Simulation summary

We ran hybrid DFT (HSE06) on a Siᵢ center in diamond cubic Si (charge -1, spin 1/2, about C2v symmetry, nucleus: Si with 4 Si at 2.35 to 2.37 Å, 2.95 Å from the atom with the most spin, mean of 4 alike) (remark: probably depends on the cell's size; sensitive to the k-mesh) and found that its spin density integrated over the atom's Voronoi cell is 0.031 electrons, its s-orbital spin population in the atom's PAW sphere is 0.010 electrons, its Np↑ − Np↓ in the atom's PAW sphere is 0.007 electrons and its d contribution to the site's PAW-sphere spin magnetisation is 0.001 electrons.